1. gaseous AlF2: ωB97M-V//ωB97X-D3(BJ) multiplicity of the most stable spin state 2
2. amorphous In-Ga-Zn oxide (In:Ga:Zn = 3:1:2), Ga atom (bonded to 4 O; 3.17 Å from the defect) at an O vacancy holding two H (charge 0; as two H on metals; the missing O was bonded to 2 In, 1 Ga and 1 Zn; nearest metals In at 2.1 Å, In at 2.1 Å, Ga at 2.3 Å, Zn at 2.8 Å and Ga at 3.3 Å): r²SCAN (remark: such values missed their lab check; a learned potential made the glass; includes a lasting rearrangement of the glass) quadrupole interaction constant C_Q of the ⁷¹Ga nucleus -14.8 MHz, asymmetry parameter of the nuclear quadrupole interaction 0.83
3. amorphous InGaZnO4 (cooled at 3 K/ps), O atom (bonded to 1 In, 1 Ga and 1 Zn at 1.80 to 2.16 Å), defect-free, quenched sample 1: HSE06 on r2SCAN geometries (remark: such values missed their lab check; a learned potential made the glass) ¹⁷O C_Q 4.89 MHz
4. stack of α-In2Se3-type Ga2Se3 (fourfold side down), α-In2Se3-type Ga2Se3 (fourfold side up) and α-In2Se3-type Ga2Se3 (fourfold side up) (bottom to top) in AbBcA BaCcB CbAaC stacking, anion positions in capital letters, lowest atomic plane first: optB86b-vdW (remark: not checked against measurements; rough, as the gap is nearly or fully closed) calculated energy band gap 0.0 eV